DFT results

We ran r2SCAN+rVV10 on RbHf2Zr2N5 (space group R-3m) and found that its density is 8.63 g/cm³, its energy above competing phases is 16 meV/atom, its cohesive energy is 6.79 eV/atom and its states at Fermi level is 0.15 per eV per atom.
We ran HSE06 on Pb15RhS32 (space group I4) and found that its volume is 23.8 Å³ per atom.
We ran r²SCAN on Pt7Cu2Zn11 (space group P4/mmm) and found that its bulk modulus is 170 GPa.
When a neutral Te vacancy in LuAlTe3 (space group Pnnm) (Te-rich) is calculated with HSE06+D3, the defect formation energy is 3.17 eV.
When Ca2Cu6FePt7O24 (space group P-1) is calculated with r2SCAN+U, the volume is 10.4 Å³ per atom.
When Cs2CaH4 (space group I4/mmm) is calculated with HSE06, the theoretical band gap is 4.05 eV.
When the (001) surface of Mn2NbGa (space group Cmcm) is calculated with r²SCAN, the surface energy is 1.73 J/m².
We ran r²SCAN on RuOs3P8 (space group P2/m) and found that its bulk modulus is 217 GPa.
We ran r²SCAN on LiV3O4 (space group Cmmm) and found that its largest atomic moment is 1.88 μB, its magnetisation is 0.00 T, its size of the spin polarisation at Fermi level is 0.00 % and its lead of parallel spins over the best other order is -294 meV per magnetic atom.
When SmZrN2 (space group R-3m) is calculated with GGA-PBEsol, the volume is 13.5 Å³ per atom.
We ran r²SCAN on the (11-23) surface of Hf2TiW3 (space group P63/mmc) and found that its surface energy is 2.78 J/m².
We ran r²SCAN on the (10-11) surface of Ag3HgAl2 (space group P-6m2) and found that its surface energy is 0.73 J/m².
We ran the study of a defect (r2SCAN+rVV10, against HSE06's band edges) on Be_Al in ZnAl6As4Se4 (space group P-421m) and found that its defect's formation energy in mid-gap, under the growth that favours it is 0.52 eV.
We ran HSE06 on sodium molybdate (space group Fd-3m) and found that its theoretical band gap is 6.14 eV. In experiments on it, the optical gap is 4.57 eV (absorption edge from [F(R)hv]^2 plot, UV-Vis diffuse reflectance).
We ran r²SCAN on Vac_Cu^{0} in Ti4CuAu3 (space group P4mm) (Cu-rich conditions) and found that its defect formation energy is 1.25 eV.
We ran HSE06 on Ba2BiRhO5 (space group Ima2) and found that its theoretical band gap is 0.74 eV.